First-principles data

compound  space group  case  theory  remark  result
Cu₂I₄Zn  I4̄2m, no. 121  under uniaxial strain of +1% in the [100] direction  GGA-PBEsol  without LO-TO splitting  highest optical phonon frequency at Γ 175 cm-1
Na2MnSnSTe3  Cm  -  GGA-PBEsol  -  mass density 4.422 g/cm³; mean nearest-neighbor separation 2.599 angstrom; a-axis length 7.814 angstrom; unit-cell parameter b 8.734 angstrom; c-axis lattice parameter 7.300 angstrom; angle β between the conventional lattice vectors a and c 107.0 deg
PoGa2S4  I4/m  -  optB88-vdW  -  bulk elastic modulus 28 GPa
ordered Hg₀.₈Zn₀.₂S₀.₂Se₀.₈  R3m, no. 160  -  MACE-MPA-0 (machine-learned potential)  without LO-TO splitting  highest optical phonon frequency at Γ 237 cm-1
AgAu₄Mg₂  I4/mmm, no. 139  -  HSEsol  -  DOS within ~0.2 eV of EF 0.281 states/eV per atom
AgGa₂NaS₄  I4̄2m, no. 121  -  r2SCAN meta-GGA  -  formation enthalpy -0.86 eV per atom
hexagonal cesium trichlorovanadate(II)  P6₃/mmc, no. 194  -  HSE06 hybrid DFT  not the ground state  wavenumber of the lowest-lying optical phonon at the Brillouin zone centre (negative if imaginary) 27.26 cm-1
AuLa₂LiO₂Te₂  P4̄m2, no. 115  -  r2SCAN+D3(BJ)  -  hole effective mass mh* harmonically averaged over directions 0.427 mₑ
NbTi2MoB4  Amm2  on the lattice of NbW2MoB4  HSE06 hybrid DFT  -  DOS within ~0.2 eV of EF 0.239 states/eV per atom
ZrGeO₄ (zirconium orthogermanate)  Cmmm, no. 65  (001) in-plane biaxial strain of +0.75%  r2SCANh  -  theoretical minimum vertical band gap 2.871 eV
VNbMoP3  R3  -  PET-MAD-S 1.6 (machine-learned potential)  -  formation enthalpy -0.89 eV per atom
Al₂InP₂Sb  I4̄m2, no. 119  pressure: 4 GPa  GGA-PBEsol  -  volume 23.5 A^3/atom